Compound  Space group  Case  Functional  Remark  Result
second intermediate in the aqueous cleavage of the Si-N bond of Si(NHSiH3)2F-NHSiH3 (a cluster model of silicon nitride) by water (helped by acetic acid)  -  3 further explicit waters, etchant at 1 mol/L, associative path; at this point: adduct  B3LYP-D4/C-PCM  -  internuclear distance of the scissile Si–N bond to the leaving group 1.859 Å; interatomic distance between Si and O in the new bond 1.851 Å; angle θ between the newly formed bond and the bond to the leaving group (LG) 89 degrees
fluorinated (001)-oriented m-HfO2 slab with 7.6 bridge-bonded F atoms per nm²  -  intact adsorbed N2H4, areal coverage of 0.95 per square nanometer  r²SCAN on r²SCAN+rVV10 geometries  one of several forms of this termination; the surface is metastable, as it has a lower form  change in the vacuum energy level from the adsorbate-free to the adsorbate-covered surface -1.22 eV
polar Pca2₁ phase of ZrO2 with 3.12 cat.% Zn and 3.12 cat.% W  -  unstressed, one Zr30ZnWO64 SQS, uniform polarization inversion, SA-type oxygen displacement across the cation planes, Pbcm structure on the path  r²SCAN+rVV10  -  transition-state cell volume normalized per cation site 32.93 Å³; computed energy band gap (at the transition state) 2.74 eV
Ce-substituted Pca2₁ Hf0.5Zr0.5O2, 12.5% of cation sites  -  on a (111) polar-phase template at +2% epitaxial strain, in its own energetically favored orientation, one Hf14Zr14Ce4O64 quasirandom configuration  r²SCAN+rVV10  -  cell volume divided by the number of cation sites 35.31 Å³; mean in-plane stress (tensile positive) 6.5 GPa
hafnon (HfO4Si)  -  manganese on the hafnium site, charge +2, spin 5/2, about Cs symmetry, nucleus: O with 1 Si at 1.72 Å and 1 Mn at 2.07 Å, 2.07 Å from the atom with the most spin  r²SCAN on HSE06 geometries  in a test radical the isotropic part was over 25% off the all-electron value  ¹⁷O hyperfine coupling (Axx + Ayy + Azz)/3 -32.7 MHz; anisotropic ¹⁷O hyperfine coupling constant b (A∥ = a + 2b) 10.0 MHz
amorphous gallium zinc oxide with an atomic Ga:Zn ratio of 2:1  -  O atom (bonded to 2 Ga and 1 Zn; 3.99 Å from the defect) at interstitial H (charge -1; as H on metal; nearest metals Ga at 1.6 Å, Zn at 1.9 Å, Ga at 3.0 Å, Ga at 3.3 Å and Ga at 3.6 Å)  HSE06 on r²SCAN geometries  such values missed their lab check; a learned potential made the glass; usually not the lowest form at this charge; includes a lasting rearrangement of the glass  ¹⁷O NMR quadrupolar coupling parameter C_Q 5.68 MHz
SnO2(110) (rutile), hydroxylated, with 4.7 terminal OH/nm² and 4.7 bridging OH/nm²  -  C atom (in CHO2; bonded to H and 2 O) of the adsorbed product of the step OH* + HCOOH → O2CH* + H2O, areal coverage of 0.78 per square nanometer  HSE06 ΔSCF on r²SCAN+rVV10 geometries  its lab check passed, but had no case like this; the product may have lower forms; less sure, as electrons probably drifted into a level that the hole pulls down  EB(C 1s) (adsorbate-free surface E_vac = 0, calibrated to one experimental line) 294.25 eV
the reaction Ru(PhEt)(chd)* → Ru(chd)* + PhEt* on Ru(0001) precovered with 7.5 CO per nm²  -  1.59 nm² cell, PhEt: ethylbenzene, chd: 1,3-cyclohexadiene  rev-vdW-DF2  this method missed its lab check on clean surfaces' barriers; DFT didn't follow the whole path; the saddle is mainly another motion than the bond's breaking  activation energy from the adsorbed reactant 1.16 eV
W  Im-3m  ordered alloy with Mn on 1 of 16 W sites, neutral W15Mn cell of symmetry Pm-3m, in tension along [100], other stresses relaxed  DFT-r2SCAN  -  spacing of the W-W neighbours stretched most by the load at 12.5% strain in tension 3.584 Å; spacing of the W-W neighbours stretched most by the load at 15% strain in tension 3.654 Å; spacing of the W-W neighbours stretched most by the load at 17.5% strain in tension 3.716 Å; spacing of the W-W neighbours stretched most by the load at 20% strain in tension 3.760 Å
amorphous oxide with a metal composition of In:Ga:Zn = 10:1:1  -  Ga atom (bonded to 4 O; 2.57 Å from the defect) at interstitial H (charge -1; as H on metal; nearest metals In at 1.9 Å, In at 2.1 Å, Ga at 2.3 Å, Ga at 2.6 Å and In at 2.8 Å)  LAK on r²SCAN geometries  such values missed their lab check; a learned potential made the glass; usually not the lowest form at this charge  ⁷¹Ga NMR quadrupolar coupling parameter C_Q 17.0 MHz
one additional H atom incorporated in an amorphous W2C matrix  -  mean across supercells  DFT-r2SCAN  not checked against measurements; a learned potential made the glass  zero-point correction to the solution energy at the most stable site from H2 gas 0.06 eV; ZPE contribution to the permeation activation energy, referenced to H2 molecules in the gas phase 0.07 eV; ΔZPE of the diffusion activation energy 0.01 eV
H-terminated Si(110) (one H per top Si atom) with 4.8 H per nm² replaced by I  -  lateral cell area of 1.25 nm²  r²SCAN+rVV10  -  Bader charge state (average net charge) of newly added I attached to 1 Si -0.52 e; average I-Si distance for added I with 1 bonded Si neighbors 2.473 Å
tetragonal Al3Nb  I4/mmm  osmium on the aluminum site, most stable of the symmetry-inequivalent sites  DFT-r2SCAN  not checked against measurements  Os impurity formation energy, referenced to bulk Os and bulk Al 1.71 eV
β-CSi  -  defect pair of boron on the silicon site and boron on the carbon site, 3C polytype, charge -1, spin 1/2, about C3v symmetry, nucleus: B with 3 C at 1.70 Å, part of the defect, 2.06 Å from the atom with the most spin  DFT-HSE06  in a test radical the isotropic part was over 25% off the all-electron value  a_iso(¹¹B) 11.3 MHz; axial part b of the boron-11 hyperfine tensor (where A∥ = a + 2b) 17.6 MHz
α-cristobalite SiO2(101) bearing 2.4 trimethylsiloxy groups and 2.4 OH per nm²  -  one impact of a neutral 25 eV Ar atom, θ = 0°, aim point 0.1 Å from the topmost Si atom, impact parameters 0.87 Å to H at 2.2 Å above the top and 1.28 Å to C at 1.2 Å above the top, T = 0 K  r²SCAN molecular dynamics  not checked against measurements; a longer run might end differently; one trajectory, not a mean  count of broken slab bonds among the remaining atoms after relaxation 0.00; number of bonds newly made in the slab between the atoms left, after relaxation 0.00
PH3 adsorbate on zinc-blende ZnS(110) carrying one H2S per outermost Zn, a third of them dissociated (SH + H)  -  intact molecule, surface coverage 0.82 nm^-2  HSE06-D3//r²SCAN+rVV10  not checked against measurements  Ead (negative values indicate attraction to the surface) -0.38 eV
two adjacent substitutional C atoms on Se sites within the same Se layer of suspended single-layer 2H-WSe2  -  -  rev-vdW-DF2  not checked against measurements  E_bind for neutral defects (energy released on pairing) 0.03 eV
aqueous oxidation of the Si-H bond of SiH-H on an edge of a ten-atom cage cut from silicon and capped with H, as on a (100) face (a cluster model of silicon) by H2SO5  -  +3 explicit H2O, [preassociated etchant] = 1 M, one-step oxidation  PBE0-D3(BJ)/SMD//B3LYP-D4  this method missed its lab check; the change with temperature is unreliable; B3LYP-D4 and ωB97M-V disagree, so the saddle may be misplaced  log10 of the reaction rate per bond in 1/s from the Eyring equation at 80 °C with the preassociated etchant complex at 1 M -4.3; log10 of the reaction rate per bond in 1/s from the Eyring equation at 130 °C with the preassociated etchant complex at 1 M -3.2
Sn at the coincidence interface of Ru(0001) with N-terminated TiN(111)  -  one solute atom per 1.01 nm², matched at 16:13 surface cells, rotated by 13.9°, TiN strained by 0.3% and 0.3%  RPBE  not checked against measurements; an idealized interface, with no sites tried inside the TiN  E_seg at the most favorable segregation site, relative to a substitutional site in bulk Ru (negative if bound) -0.34 eV
CH adsorbed on the mixed aluminum/cobalt-terminated (110) face of CoAl already covered with 4.4 AlCl species per square nanometer  -  simulation cell of 0.91 nm² in the surface plane  RPBE//rev-vdW-DF2  the same calculation in rev-vdW-DF2 missed its lab check on clean surfaces  reaction energy of formation from gaseous CH4 and gaseous H2 1.33 eV; change in adsorption energy relative to the clean surface (positive = weaker binding) 0.09 eV
(0001) surface of β-Si3N4 with NH2 and NH coverages of 6.0 and 6.0 nm⁻²  -  C atom (in a molecule with no bond to the surface; bonded to H, 2 C and Hf; one of 10 alike) of intact adsorbed HfCp2Cl2, areal coverage of 0.67 per square nanometer  r²SCAN ΔSCF on r²SCAN+rVV10 geometries  its lab check passed, but had no case like this  EB(C 1s) (adsorbate-free surface E_vac = 0, calibrated to one experimental line) 289.14 eV
pristine copper (100) substrate  -  F atom (bonded to 2 Cu of the surface; one of 2 alike) of reacted NF3 (split into FN (on Cu) and 2 × F (on Cu)), areal coverage of 0.99 per square nanometer  PBEsol ΔSCF on r²SCAN+rVV10 geometries  not checked against measurements; other products may be lower  F 1s binding energy shift relative to F bonded to N in gas-phase NF3 (work function of the adsorbate-free surface added) -7.19 eV
bixbyite In2O3  -  molybdenum on the indium site, C2-symmetric In site, q = +2, 1 unpaired electron(s), no free-carrier scattering, 1×10²⁰ cm⁻³  HSE06 (partly with r²SCAN force constants) + T-matrix and Boltzmann transport  the same calculation in r2SCAN missed its lab check on dopants that give free carriers; the defect's scattering is probably a little low; leaves out scattering by the defect's spin or reorientation  average rate of phonon scattering by defects at 0.5 THz 0.030 ns⁻¹; average rate of phonon scattering by defects at 1 THz 0.44 ns⁻¹; average rate of phonon scattering by defects at 1.5 THz 2.2 ns⁻¹; average rate of phonon scattering by defects at 2 THz 7.8 ns⁻¹; average rate of phonon scattering by defects at 3 THz 73 ns⁻¹; average rate of phonon scattering by defects at 4 THz 79 ns⁻¹
zinc-blende BN  -  zirconium on the boron site, charge state q = 0, spin S = 1/2, defect density 1×10²⁰ cm⁻³  PBEsol (partly with r²SCAN force constants) + T-matrix and Boltzmann transport  the same calculation in r2SCAN missed its lab check; leaves out scattering by the defect's spin or reorientation; from a small supercell, whose images affect the defect strongly; the force constants are rough; sensitive to a small gap between the defect's levels  lattice thermal conductivity at 300 K with defect scattering from the mass difference only 349 W/m·K; LTC at 300 K with the defect modelled solely by changes in interatomic force constants 296 W/m·K